compound & system & method & mean Born effective charge of Sn [e] & mean Born effective charge of Zr [e] & mean Born effective charge of O [e] \\
\hline
tetragonal (P42/nmc) ZrO2 with Sn on 6.25% of the cation sites & clamped to the polar phase's (111) plane at 0% biaxial strain, in its own lowest orientation, one quasi-random Zr30Sn2O64 cell & r2SCAN+rVV10 & 4.43 & 5.43 & -2.68 \\